## O vacancy in the vicinity of the a-InGaZnO₄/a-SiO₂ interface (model no. 2), 1.2 Å into the a-InGaZnO₄ from interface 1
HISS results
remark: one site in one model; shallow levels aren't counted; the defect moves or rebonds away from this site; a nearby site is lower; a lower structure may be missing
thermodynamically stable charge state with E_F at the valence band maximum of amorphous InGaZnO₄: 2 e
thermodynamically stable charge state for E_F at the a-InGaZnO₄ CBM: 0.00 e

## an O vacancy with added NH near the interface of amorphous Al2O3 on amorphous InGaZnO4, 2.0 Å into the amorphous Al2O3 from interface 1
HISS results
remark: one site in one model; shallow levels aren't counted; includes a wider rearrangement of the stack; a charge that is stable in HSE06 wasn't tried in r2SCAN
thermodynamically stable charge state with E_F at the valence band maximum of amorphous InGaZnO₄: 3 e
thermodynamically stable charge state for E_F at the a-InGaZnO₄ CBM: 0.00 e

## defect complex V_O + 2 H near the heterointerface of an amorphous HfO₂ film on amorphous InGaZnO₄, 2.4 Å into the a-InGaZnO₄ from interface 1
TASK results
remark: one site in one model; shallow levels aren't counted; the passivant doesn't stay bonded at the defect; includes a wider rearrangement of the stack
thermodynamically stable charge state with E_F at the valence band maximum of amorphous InGaZnO₄: 4 e
thermodynamically stable charge state for E_F at the a-InGaZnO₄ CBM: 0.00 e